Computed values

| Crystal | Symmetry | System | Theory | Total net spin on indium atoms [electrons] | Total net spin on nitrogen atoms [electrons] | Total net spin on oxygen atoms [electrons] |
|---|---|---|---|---|---|---|
| bixbyite In2O3 | Ia-3 | interstitial N, charge +1, spin 1, about C1 symmetry | HSE06 | 0.06 | 1.13 | 0.81 |